Calculations on ZnF2 (P42/nmc) with rev-vdW-DF2 yield a total magnetic moment per atom of 0.00 μ_B/atom.